Calculated properties

[r2SCAN+rVV10] La8SiBi3Te4 [R-3m] (remark: metallic, and in good metals electrons carry most of the heat): bulk over shear modulus = 1.82, longitudinal sound speed = 3.79 km/s, transverse sound speed = 2.13 km/s, mean sound speed = 2.37 km/s, Debye temperature = 217 K, minimum lattice thermal conductivity = 0.42 W/(m K)
[r2SCAN+U] Ti4V2O9 [Cc]: bulk over shear modulus = 2.46, longitudinal sound speed = 8.14 km/s, transverse sound speed = 4.18 km/s, mean sound speed = 4.68 km/s, Debye temperature = 635 K, minimum lattice thermal conductivity = 1.9 W/(m K)
[r2SCAN meta-GGA] ordered AgGa0.75Al0.25 [C2/m] (remark: metallic, and in good metals electrons carry most of the heat): bulk over shear modulus = 5.60, longitudinal sound speed = 3.62 km/s, transverse sound speed = 1.38 km/s, mean sound speed = 1.56 km/s, Debye temperature = 181 K, minimum lattice thermal conductivity = 0.54 W/(m K)
[r2SCAN meta-GGA] Sr2P2S6 [P21/c]: bulk over shear modulus = 1.91, longitudinal sound speed = 4.30 km/s, transverse sound speed = 2.38 km/s, mean sound speed = 2.66 km/s, Debye temperature = 273 K, minimum lattice thermal conductivity = 0.60 W/(m K)